First-principles data

[a mean-field microkinetic model on r²SCAN+rVV10//rev-vdW-DF2 (worse than guessing on published processes)] thermal ALD cycle TaBr5 → purge → AlH(CH3)2 → purge for Al3Ta on the Al-terminated (110) surface of Al3Ta, doses: 10 Pa for 2 s then 100 Pa for 10 s, with 5 s purges (remark: this model missed its lab check; saturation is unsure, as dense layers rebuild the surface; no growth of Al3Ta, with solid TaC favoured; that may be false, as this functional puts deposition too far uphill): net growth per cycle of aluminum at a deposition temperature of 100 °C = 0.00 atoms/nm², net growth per cycle of tantalum at a deposition temperature of 100 °C = 0.00 atoms/nm²
[HSE06 on r²SCAN geometries] a-InGaZnO4 (cooling rate 3 K/ps), Ga atom (with a share of the trapped electrons; neighbours O at 1.90, 1.91 and 1.93 Å; nearest metal Zn at 2.38 Å; 2.76 Å from the defect) at interstitial H (charge -1; as a hydroxyl; nearest metals Zn at 2.5 Å, Ga at 2.7 Å, Ga at 2.8 Å, Zn at 2.8 Å and In at 2.9 Å) (remark: such values missed their lab check; a learned potential made the glass; metals trap two of the electrons, and in HSE06 such forms are almost never as stable as charge +1): gallium-71 quadrupolar coupling C_Q = -20.0 MHz, quadrupolar asymmetry parameter ηQ = 0.63